Simulation summary

Crystal	Space group	System	Method	Remark	Result
the gas-phase dissociation GaH2Ph → GaHPh + H	-	-	CCSD(T)//ωB97X-D3(BJ)	not checked against measurements	D_0 3.49 eV
reaction TiCpCl3(g) + 3 AlH3(N(CH3)3)(g) → TiAl(s) + AlCp(g) + AlCl3(g) + 3 N(CH3)3(g) + 9/2 H2(g)	-	-	rev-vdW-DF2	this method missed its lab check, putting depositions too far uphill	electronic reaction energy ΔEr 1.81 eV; ΔG_rxn (200 °C, each gas at 1 bar) -1.71 eV; ΔG_rxn (300 °C, each gas at 1 bar) -2.38 eV; ΔG_rxn (400 °C, each gas at 1 bar) -3.05 eV
underdense amorphous InGaZnO₄ of density 5.24 g/cm³	-	O atom (bonded to 1 Ga and 3 Zn; to 1 Ga and 2 Zn without the defect; 3.07 Å from the defect) at an O vacancy holding one H (charge +1; as H on metal; the missing O was bonded to 2 In and 2 Zn; nearest metals Zn at 1.7 Å, In at 2.3 Å, Zn at 2.4 Å, In at 2.8 Å and Zn at 4.3 Å)	r2SCAN	not checked against measurements; a learned potential made the glass; includes a lasting rearrangement of the glass; without the cell's charged background, about 0.2 eV higher per unit of positive charge; with the core hole its sign may differ	O 1s binding energy shift in the initial-state approximation, relative to the O mean in the pristine film 0.70 eV; O 1s binding energy shift without final-state effects, relative to the same atom in the absence of the defect 0.51 eV
gaseous Hf(NMe2)	-	-	ωB97M-V//PBE0-D3(BJ)	-	multiplicity of the most stable spin state 2
Si(100)-(2×1):H with one H per dimer atom	-	reaction Si-H* + Ru(cymene)(chd) → Si-Ru(chd)(cymene·H)* (Ru(cymene)(chd) = (1,3-cyclohexadiene)(p-cymene)ruthenium), 1.18 nm² supercell	r2SCAN+rVV10	-	dTS(H–C) of the bond formed in the reaction 1.44 Å; dTS(Ru–Si) of the bond formed in the reaction 2.47 Å; Si–H separation at the saddle point for the bond that breaks 2.81 Å; lower limit on the imaginary-mode wavenumber at the TS 541 cm⁻¹
fluorinated (1̄11) surface of monoclinic HfO₂ with 18.3 F atoms per nm²	-	surface F atom (bonded to Hf, and to Al of the adsorbate; 0.1 Å above the adsorbate-free surface's top heavy atom; one of 2 alike) beside reacted AlMe3 (split into CH3Al (on F) and C2H6 (with no bond to the surface)), adsorbed at a surface density of 0.76 × 10¹⁴ per cm²	PBEsol ΔSCF on r2SCAN+rVV10 geometries	its lab check passed, but had no case like this; the surface is metastable, as it has a lower form; other products may be lower	F 1s binding energy (referenced to the vacuum level of the adsorbate-free surface, calibrated to one measured line) 693.73 eV
thermal ALD of Rh on Rh(211) from RhCp(CO)2, then HCOOH	-	doses: 10 Pa for 2 s then 100 Pa for 10 s, with 5 s purges	a mean-field microkinetic model on optB88-vdW//rev-vdW-DF2 (worse than guessing on published processes)	this model missed its lab check; every site acts as a step edge in the model; the precursor already loosens a ligand as it lands; the model has no sink for the precursor's carbon, so any that stays limits growth; no sign that the precursor is stable	ALD process window, max. temperature (50–400 °C scanned) 400 °C
Gd/F co-substituted tetragonal ZrO₂ of space group P42/nmc, with Gd on 12.5% of cation sites and F on 6.25% of anion sites	-	no applied stress, one SQS realization with cell contents Zr₂₈Gd₄O₆₀F₄	r2SCAN+rVV10	-	Gd effective coordination number 7.7; mean bond distance of Gd to its bonded neighbours 2.340 Å; Zr effective coordination number 6.6; mean bond distance of Zr to its bonded neighbours 2.148 Å; O effective coordination number 3.3; mean bond distance of O to its bonded neighbours 2.166 Å
GaEt3 adsorbed on bare Cu(111)	-	coverage 1.14 × 10¹⁴ cm⁻², molecular state	r2SCAN+rVV10	-	E_def(surface) 0.03 eV; deformation energy of the adsorbate 0.54 eV; E_int between the deformed adsorbate and surface -1.84 eV; nonlocal dispersion contribution to the adsorption energy -0.76 eV
amorphous Ta₂O₅ with 4.7×10¹⁴ OH/cm²	-	reaction O-[C3H9Si]* + Hf(NMe2)4 → O-Hf(NMe2)3* + [C3H9Si]NMe2 (Hf(NMe2)4 = tetrakis(dimethylamido)hafnium) at a full inhibitor layer of (dimethylamino)trimethylsilane (bound by SiMe3(NMe2) + H* → SiC3H9* + C2H7N; 3.9 per nm²), less one molecule per cell,, 10 Pa gas pressure, 1.27 nm² cell	transition-state theory on HSE06-D3(BJ)//r2SCAN+rVV10	not checked against measurements; from a constrained structure, not a true saddle; one patch of a glass that a learned potential made; the slab has a lower form; with estimated vibrations	log10(k/s⁻¹) from the adsorbed state at 250 °C -11.3
the gas-phase dissociative electron attachment e⁻ + SbHF → SbH⁻ + F	-	-	r2SCAN-D4//ωB97X-D3(BJ)	not checked against measurements	Eth (thermochemical, 0 K) 2.98 eV
gaseous GaMe2(tBu)	-	name: (tert-butyl)dimethylgallium	PBE0-D3(BJ)//ωB97X-D3(BJ)	-	vertical ionisation energy (VIE) 8.23 eV
reaction Co(iPr-amd)* → Co* + iPr-amd* on Al/Co-terminated CoAl(110)	-	iPr-amd: N,N'-diisopropylacetamidinate	r2SCAN+rVV10//rev-vdW-DF2	the same calculation in rev-vdW-DF2 missed its lab check; the energy of spin polarization is rev-vdW-DF2's; the program warned about an electronic state; the slab's lower magnetic state isn't used	forward barrier Ea,fwd, referenced to the adsorbed reactant 0.70 eV
SnO₂:P (P42/mnm, 4.17% of the Sn sublattice, [P] = 1.1×10²¹ cm⁻³)	-	neutral dopants on a regular lattice, r2SCAN cell of the dopant-free crystal, SOC off	TASK on r2SCAN geometries	the same calculation in HSE06 missed its lab check	calculated Eg(doped) − Eg(undoped), taken between host-like band edges -0.367 eV
gas-phase reaction AlMeCl2 → AlCl2 + Me	-	-	ωB97M-V//PBE0-D3(BJ)	not checked against measurements	bond dissociation energy at 298 K (as an enthalpy) 359.0 kJ/mol; reaction free energy at 298 K and 1 bar 314 kJ/mol; reaction free energy at 500 K and 1 bar 282 kJ/mol; reaction free energy at 700 K and 1 bar 251 kJ/mol
reaction Ru(C6H6)(tmm)* → Ru(cyclo[CCHCHCHCHCH])(tmm)* + H* on Ru(0001)	-	tmm: trimethylenemethane	harmonic transition-state theory on RPBE//rev-vdW-DF2	the reactant is unbound in this method, so this means little	log10(k1/s⁻¹), forward step, T = 200 °C 6.0; log10(k1/s⁻¹), forward step, T = 300 °C 7.2; log10(k1/s⁻¹), forward step, T = 400 °C 8.0
CH₂N* dissociation to HCN* + H* on the IrAl(110) surface exposing both Al and Ir	-	-	harmonic transition-state theory on r2SCAN+rVV10//rev-vdW-DF2	the same calculation in rev-vdW-DF2 missed its lab check on barriers	log10(k1/s⁻¹), forward step, T = 200 °C 1.7; log10(k1/s⁻¹), forward step, T = 300 °C 3.8; log10(k1/s⁻¹), forward step, T = 400 °C 5.2; log10 of the reverse rate constant in s⁻¹ at 300 °C, per site at unit coverages 2.9
MoO₂Cl₂ adsorbed on fluorinated anatase TiO₂(101), with 5.2 terminal F and 5.2 bridging F per nm²	-	coverage 0.86 per nm², reacted: MoO2FCl2 (with F from the surface, on F and Ti)	r2SCAN+rVV10	not checked against measurements; other products may be lower	reaction energy for chemisorption from the gas, with reaction at the surface (negative = exothermic) -0.57 eV
amorphous SiO₂ with 4.1×10¹⁴ OH/cm²	-	dicarbonyl(methylcyclopentadienyl)(nitrosyl)molybdenum adsorbed, 10 Pa gas pressure, 1.45 nm² cell	transition-state theory on HSE06-D3(BJ)//r2SCAN+rVV10	not checked against measurements; one patch of a glass that a learned potential made; the slab has a lower form	log₁₀ of the equilibrium fractional surface coverage of the undissociated molecule at 250 °C, reactions excluded -3.3
pair of neutral Li and Ba atoms in vacuum	-	most stable electronic state found within the spin-unrestricted approach	scalar-relativistic MP2	less sure, as one determinant describes the pair poorly; unlike r2SCAN's	Nα − Nβ at R = 0.5 Å 1
the aqueous cleavage of the Sn-O bond of Sn(OH)3-OSi(OH)3 (a cluster model of a silicate of Sn) by water	-	3 further explicit waters, in pure water, hydrolysis	LC-ωPBE-D3(BJ)/SMD//B3LYP-D4	this method missed its lab check; no saddle was found, so a constrained structure stands in for it; includes the metal's uptake of water; the metal may hold too few waters; forms with a further bridge, which can be much lower, were left out	Gibbs energy of activation Δ‡G from separated reactants (tin–oxygen bond cleavage, T = 25 °C) 5.6 kJ/mol
a free-standing (111) film of 2 cation layers cut from monoclinic (P21/c) ZrO2	-	with 4 × (O replaced by 2 F) on each face per 49 Å² cell	r2SCAN+rVV10	not checked against measurements	mean d(cation–F) for 1-coordinate F at the surface 1.92 Å; mean q_Bader of surface F bound to 1 cation -0.67 e; average surface M–F_2c bond length 2.10 Å; mean QTAIM charge of surface F with 2 nearest-neighbour cations -0.74 e; average surface M–F_3c bond length 2.21 Å; mean QTAIM charge of surface F with 3 nearest-neighbour cations -0.78 e
dissociation of SnOI₂ into SnI₂ and O in the gas phase	-	-	PBE0-D3(BJ)//ωB97X-D3(BJ)	not checked against measurements	D_0 2.43 eV
pristine α-Al₂O₃(0001)	-	surface Al atom (bonded to 3 O, and to N of the adsorbate; 0.3 Å above the adsorbate-free surface's top heavy atom) beside intact adsorbed N2H4, adsorbed at a surface density of 0.73 × 10¹⁴ per cm²	PBEsol ΔSCF on r2SCAN+rVV10 geometries	its calibration, in a metal, may not carry over	Al 2p3/2 binding energy (referenced to the vacuum level of the adsorbate-free surface, calibrated to one measured line) 78.21 eV
gas-phase dissociative ionization e⁻ + BMe2(NEtMe) → BMe(NEtMe)⁺ + CH3 + 2 e⁻	-	-	ωB97M-V//ωB97X-D3(BJ)	not checked against measurements	Eth (thermochemical, 0 K) 9.81 eV
H-saturated Si(001)-(2×1) surface	-	reaction Si2Cl6(g) + H* → SiCl3* + SiHCl3(g) (exchange with a surface group; the two bonds swap partners) at a surface Ge atom next to Si, 2.36 nm² supercell	transition-state theory on RPBE//r2SCAN+rVV10	not checked against measurements; a lower path may exist	log10 of the reaction rate per free site (s⁻¹) from the gas phase at 1 Torr and 400 °C -22.1; log10 of the reaction rate per free site (s⁻¹) from the gas phase at 1 Torr and 600 °C -16.7; log10 of the reaction rate per free site (s⁻¹) from the gas phase at 1 Torr and 800 °C -13.3; log10 of the reaction rate per free site (s⁻¹) from the gas phase at 1 Torr and 1000 °C -10.9
polar orthorhombic HfO₂ (space group Pca2_1) with 12.5% of the cations replaced by Y and 12.5% by Ta	-	unstressed, one Hf₂₄Y₄Ta₄O₆₄ special quasi-random structure, single-domain, long axis labelled 1, positive 3 along the polarization relative to the fluorite parent phase	LDA	not checked against measurements	e33 -1.59 C/m2; e31 -1.37 C/m2; e32 -1.36 C/m2; e15 -0.17 C/m2; e24 0.77 C/m2
one F atom replacing one O atom in amorphous In-Ga-Zn oxide (In:Ga:Zn atomic ratio 1:1:2)	-	mean over 3 sites with 1 In + 1 Ga + 2 Zn around the replaced O	HSE06	a learned potential made the glass; not checked against measurements; some of its traps are shallow in r2SCAN, and may ionise in a larger cell	(+1/-1) charge transition level below the CBM -0.50 eV
TiH(N(CH3)2)2Cl adsorbed on Al-terminated Al3Ti(110)	-	-	rev-vdW-DF2	-	shortest Ti-Ti bond length at the adsorbate/surface interface 2.75 Å; shortest Ti–Al bond length between adsorbate and surface 2.85 Å; shortest N–Al bond length between adsorbate and surface 2.00 Å; shortest Cl–Al bond length between adsorbate and surface 2.44 Å; shortest H–Al bond length between adsorbate and surface 1.74 Å; longest Ti-N bond length in the adsorbate 2.19 Å
SiH₂Cl₂ on the Co(0001) surface covered by one monolayer of H occupying fcc threefold hollows	-	coverage 1.19 × 10¹⁴ cm⁻², molecular state	rev-vdW-DF2	not checked against measurements	adsorption energy, defined as E(adsorbate/surface) − E(surface) − E(free adsorbate) -0.32 eV
gas-phase dissociative electron attachment e⁻ + HNEt2 → NHEt⁻ + C2H5	-	parent molecule: diethylamine	CCSD(T)//ωB97X-D3(BJ)	not checked against measurements	Eth (thermochemical, 0 K) 2.88 eV
TiSi	Pnma	interstitial O	PBEsol	not checked against measurements	relative formation energy of O (most stable site = 0) under extreme Ti-rich conditions, at which a native defect forms at no energy cost 2.49 eV; relative formation energy of O (most stable site = 0) under extreme Si-rich conditions, at which a native defect forms at no energy cost 0.31 eV; ΔEf relative to the most stable O site (midpoint chemical potentials) 0.82 eV